Within MACE-MPA-0 (machine-learned potential), Rb4RhO4 (C2/m) is found to have a formation enthalpy of -1.22 eV atom⁻¹.

Fe$_3$GaAl (R$\bar{3}$m, #166) was studied in WC (remark: doubtful: it includes the strain energy of another functional's geometry), where its formation enthalpy equals -0.13 eV atom⁻¹.

BaZn2Al5 (Immm) was studied in vdW-DF2 (remark: doubtful: it includes the strain energy of another functional's geometry), where its formation enthalpy equals -0.18 eV atom⁻¹.

Within PET-OMat-S (machine-learned potential), Pt$_7$SnSb$_2$ (I4/mmm, #139) is found to have a formation enthalpy of -0.31 eV atom⁻¹.

Within PBEsol, ScIn$_3$GaN$_5$ (R3m, #160) is found to have a formation enthalpy of -0.40 eV atom⁻¹.

KScSeTe (R3m, #160) was studied in PET-OMAD-S+D3(BJ) (machine-learned potential), where its formation enthalpy equals -1.46 eV atom⁻¹.

YNi2Ge (P63/mmc) was studied in PBEsol, where its formation enthalpy equals -0.64 eV atom⁻¹.

Within PBEsol, MoNiP (Pnma) is found to have a formation enthalpy of -0.63 eV atom⁻¹.

Within TM, BaSrTiMnSe$_6$ (P3m1, #156) (remark: doubtful: it includes the strain energy of another functional's geometry) is found to have a formation enthalpy of -1.34 eV atom⁻¹.

Within HSE06, SrMg$_2$PtSi (I4mm, #107) (remark: doubtful: it includes the strain energy of another functional's geometry) is found to have a formation enthalpy of -0.64 eV atom⁻¹.

BeHg3Te4 (I-42m) was studied in PET-OMAD-S (machine-learned potential), where its formation enthalpy equals -0.18 eV atom⁻¹.

Within SevenNet-0 (machine-learned potential), Ba$_3$MgCd$_3$Au$_4$ (Cm, #8) is found to have a formation enthalpy of -0.60 eV atom⁻¹.

Sc$_4$Hf$_4$BiAs$_3$ (I4mm, #107) was studied in HSE06 (remark: doubtful: it includes the strain energy of another functional's geometry), where its formation enthalpy equals -0.83 eV atom⁻¹.

Within SOGGA, W2S5O (I4/mmm) is found to have a formation enthalpy of -0.30 eV atom⁻¹.

ordered Cd$_{0.6}$Zn$_{0.4}$Te (Cm, #8) was studied in HSE06, where its formation enthalpy equals -0.60 eV atom⁻¹.

Within r2SCAN+SOC, HgGa$_4$Sb$_4$Te (R3m, #160) (remark: doubtful: it includes the strain energy of another functional's geometry) is found to have a formation enthalpy of -0.22 eV atom⁻¹.

SrAs$_2$S$_4$ (P1, #1) was studied in HSE06, where its formation enthalpy equals -0.72 eV atom⁻¹.

MnFe$_6$PtNi$_8$ (I4mm, #107) was studied in SevenNet-0 (machine-learned potential), where its formation enthalpy equals -0.03 eV atom⁻¹.

Within MACE-MPA-0 (machine-learned potential), Hg8Se3STe4 (C2) is found to have a formation enthalpy of -0.19 eV atom⁻¹.

ZrVMoGe$_2$ (Pmc2$_1$, #26) was studied in LAK (remark: doubtful: it includes the strain energy of another functional's geometry), where its formation enthalpy equals -0.35 eV atom⁻¹.

Within HSE06, Ca$_3$Cu$_7$MgZn (R3m, #160) is found to have a formation enthalpy of -0.10 eV atom⁻¹.

Within r²SCAN, CsMo$_3$Te$_3$ (P6$_3$/m, #176) is found to have a formation enthalpy of -0.62 eV atom⁻¹.

Within SevenNet-l3i5+D3(BJ) (machine-learned potential), SnZnSe$_2$ (P6$_3$mc, #186) is found to have a formation enthalpy of -0.37 eV atom⁻¹.

Within MACE-MPA-0 (machine-learned potential), ScZrTi$_2$P$_2$ (I4mm, #107) is found to have a formation enthalpy of -1.16 eV atom⁻¹.

Ba$_3$Ru$_4$Ga$_4$ (I$\bar{4}$3m, #217) was studied in r2SCAN+SOC, where its formation enthalpy equals -0.27 eV atom⁻¹.

Au$_2$Ag$_2$Ga (C2/c, #15) was studied in r²SCAN, where its formation enthalpy equals -0.08 eV atom⁻¹.

Within RPA@r2SCAN, InVO$_4$ (I4$_1$/a, #88) is found to have a formation enthalpy of -2.11 eV atom⁻¹.

Within MACE-MPA-0 (machine-learned potential), LaSc$_3$Co$_4$Ge$_2$Si$_2$ (I4mm, #107) (remark: doubtful: it relaxed to a cell whose proportions differ from the given one's by over 8%) is found to have a formation enthalpy of -0.67 eV atom⁻¹.

HfZn$_2$Ga$_2$ (Cmcm, #63) was studied in PET-OMat-S (machine-learned potential), where its formation enthalpy equals -0.27 eV atom⁻¹.

Within r2SCAN+SOC, ScCuIn (P$\bar{6}$2m, #189) (remark: doubtful: it includes the strain energy of another functional's geometry) is found to have a formation enthalpy of -0.45 eV atom⁻¹.

Ba4C4BrCl (C2) was studied in SCAN (remark: doubtful: it includes the strain energy of another functional's geometry), where its formation enthalpy equals -0.99 eV atom⁻¹.

ScNi$_5$Al$_4$ (P4/mmm, #123) was studied in r²SCAN, where its formation enthalpy equals -0.63 eV atom⁻¹.